Calculated properties

Formula  Symmetry  Method  Remark  Mixing enthalpy with respect to C2/m TiSn2S2Se4 and C2/m TiSn2S2Te4 [meV atom⁻¹]
TiSn2S2TeSe3  Cm  r2SCAN+D3(BJ)  doubtful  2.297
TiSn2S2Te2Se2  C2/m  DFT (LDA)  doubtful: it includes the strain energy of another functional's geometry  6.584